BaMnFeP2 [I-4m2], (100) surface, 5.7 Å film
functional: PBEsol
net moment: 0.8 μB/atom

Nb2Se2Te4W [P3m1, no. 156], neutral Nb vacancy defect (Vac_Nb) (site 2 of 2), 36-atom cell, from the pure elements
functional: HSE06
remark: doubtful: it includes the strain energy of another functional's geometry
defect formation energy: 2.6 eV